First-principles data

compound	space group	system	theory	remark	result
β-Ga2O3	-	vacancy-assisted diffusion of substitutional Be on Ga sites, path: the lowest for long-range travel along one line, charge -4	r²SCAN	the pair may not be bound; a rival form or path lies close; not checked against measurements	activation volume for migration (positive when the barrier increases with pressure) 1.5 Å³; rate of change of the diffusion barrier with equibiaxial tensile strain in the (001) plane 63 meV/%; dE_m/dε (uniaxial stress ∥ [100], tensile ε > 0) 54 meV/%
HfO2	Pca21	Ta migration by the interstitial mechanism, path: the lowest for long-range travel along one line, charge +2	r²SCAN	depends on the cell's size; a rival form or path lies close; not checked against measurements	activation volume for migration (positive when the barrier increases with pressure) 4.5 Å³
wurtzite AlN	-	migration of the Hf interstitial, path: the lowest for long-range travel within one plane, charge +2	HSE	a rival form or path lies close; not checked against measurements	activation volume for migration (positive when the barrier increases with pressure) -0.3 Å³; rate of change of the diffusion barrier with equibiaxial tensile strain in the (001) plane -73 meV/%; lower limit over orientations of the slope of hopping barrier versus tensile strain, uniaxial loading along [100] -71 meV/%; max. dE_m/dε over orientations (uniaxial stress ∥ [100], tensile ε > 0) 42 meV/%
zinc-blende GaP	F-43m	Al migration by the interstitial mechanism, path: the lowest for long-range travel, charge +1	r²SCAN	a rival form or path lies close; not checked against measurements	activation volume for migration (positive when the barrier increases with pressure) 2.7 Å³; rate of change of the diffusion barrier with equibiaxial tensile strain in the (001) plane -17 meV/%; lower limit over orientations of the slope of hopping barrier versus tensile strain, uniaxial loading along [110] -47 meV/%; max. dE_m/dε over orientations (uniaxial stress ∥ [110], tensile ε > 0) 30 meV/%
hcp Ru	-	vacancy-assisted diffusion of substitutional Cu on Ru sites, path: the lowest for long-range travel	RPBE	the same calculation in PBEsol missed its lab check	activation volume for migration (positive when the barrier increases with pressure) 1.8 Å³; rate of change of the diffusion barrier with equibiaxial tensile strain in the (001) plane -49 meV/%; lower limit over orientations of the slope of hopping barrier versus tensile strain, uniaxial loading along [100] -43 meV/%; max. dE_m/dε over orientations (uniaxial stress ∥ [100], tensile ε > 0) 30 meV/%
diamond cubic Si	-	migration of the Cl interstitial, path: the lowest for long-range travel, charge +1	HSE	the same calculation in r2SCAN missed its lab check	activation volume for migration (positive when the barrier increases with pressure) 2.7 Å³; rate of change of the diffusion barrier with equibiaxial tensile strain in the (001) plane, lowest value over orientations -57 meV/%; biaxial strain sensitivity of the activation energy for migration, (001) plane, tension positive, signed maximum over orientations 52 meV/%; lower limit over orientations of the slope of hopping barrier versus tensile strain, uniaxial loading along [110] -59 meV/%; max. dE_m/dε over orientations (uniaxial stress ∥ [110], tensile ε > 0) 56 meV/%
rock-salt TiN	Fm-3m	C migration by the vacancy mechanism, path: the lowest for long-range travel, on N's site, paired with a vacancy of N	RPBE	a rival form or path lies close; not checked against measurements	activation volume for migration (positive when the barrier increases with pressure) 4.6 Å³; rate of change of the diffusion barrier with equibiaxial tensile strain in the (001) plane, lowest value over orientations -322 meV/%; biaxial strain sensitivity of the activation energy for migration, (001) plane, tension positive, signed maximum over orientations -13 meV/%; lower limit over orientations of the slope of hopping barrier versus tensile strain, uniaxial loading along [100] -131 meV/%; max. dE_m/dε over orientations (uniaxial stress ∥ [100], tensile ε > 0) 121 meV/%
HfSiO4	I41/amd	Sn migration by the interstitial mechanism, path: the lowest for long-range travel along one line, charge +4	r²SCAN	a rival form or path lies close; not checked against measurements	activation volume for migration (positive when the barrier increases with pressure) 1.1 Å³; rate of change of the diffusion barrier with equibiaxial tensile strain in the (001) plane -186 meV/%; lower limit over orientations of the slope of hopping barrier versus tensile strain, uniaxial loading along [100] -157 meV/%; max. dE_m/dε over orientations (uniaxial stress ∥ [100], tensile ε > 0) -19 meV/%
ordered Hf0.5Zr0.5O2	Pc, monoclinic	migration of the F interstitial, an ordered alloy, path: the lowest for long-range travel along one line, charge -1	HSE	a rival form or path lies close; not checked against measurements	activation volume for migration (positive when the barrier increases with pressure) 0.1 Å³; rate of change of the diffusion barrier with equibiaxial tensile strain in the (001) plane 76 meV/%; dE_m/dε (uniaxial stress ∥ [100], tensile ε > 0) 14 meV/%
zinc-blende GaAs	F-43m	Ti migration by the interstitial mechanism, path: the lowest for long-range travel, charge +1	GGA-PBEsol	the same calculation in r2SCAN missed its lab check	activation volume for migration (positive when the barrier increases with pressure) 14.1 Å³; rate of change of the diffusion barrier with equibiaxial tensile strain in the (001) plane, lowest value over orientations -67 meV/%; biaxial strain sensitivity of the activation energy for migration, (001) plane, tension positive, signed maximum over orientations -67 meV/%; lower limit over orientations of the slope of hopping barrier versus tensile strain, uniaxial loading along [110] -33 meV/%; max. dE_m/dε over orientations (uniaxial stress ∥ [110], tensile ε > 0) -33 meV/%
beta-Si3N4	-	migration of the Be interstitial, path: the lowest for long-range travel along one line, charge +2	r²SCAN	a rival form or path lies close; not checked against measurements	activation volume for migration (positive when the barrier increases with pressure) -3.7 Å³; rate of change of the diffusion barrier with equibiaxial tensile strain in the (001) plane 52 meV/%; lower limit over orientations of the slope of hopping barrier versus tensile strain, uniaxial loading along [100] -26 meV/%; max. dE_m/dε over orientations (uniaxial stress ∥ [100], tensile ε > 0) 79 meV/%
alpha-Al2O3	R-3c, rhombohedral	vacancy-assisted diffusion of substitutional N on O sites, path: the lowest for long-range travel, charge -1	r²SCAN	a rival form or path lies close; a doubtful electronic state; not checked against measurements	activation volume for migration (positive when the barrier increases with pressure) 5.5 Å³; rate of change of the diffusion barrier with equibiaxial tensile strain in the (001) plane -191 meV/%; lower limit over orientations of the slope of hopping barrier versus tensile strain, uniaxial loading along [100] -86 meV/%; max. dE_m/dε over orientations (uniaxial stress ∥ [100], tensile ε > 0) -56 meV/%